First-principles data

formation of SiHCl$_{2}$SiCl$_{3}$ from SiCl$_{4}$ and SiHCl via gas-phase insertion
functional: ωB97X-D3(BJ)
Hirshfeld charge of the reaction-site Si atom in the product: 0.25 e